Computed values

Hf<sub>3</sub>TiBi<sub>2</sub>P<sub>2</sub> in P3m1, No. 156; r²SCAN+SOC; mean density of states in a window of roughly ±0.4 eV centred on E<sub>F</sub>: 0.328 states/eV per atom
HfSeTe in C2/m, No. 12, P incorporated on the Se sublattice, 1 in every 12 substituted; r²SCAN+D3(BJ); mean density of states in a window of roughly ±0.4 eV centred on E<sub>F</sub>: 0.157 states/eV per atom
Hf2TaMoSi2 in Pmn21, (100) surface, 7.0 Å film; PBEsol; surface energy per unit area: 2.91 J/m2
Ti<sub>2</sub>Ni<sub>3</sub> in Cmcm, No. 63; BEEF-vdW (remark: doubtful: it includes the strain energy of another functional's geometry); formation energy: -0.40 eV atom⁻¹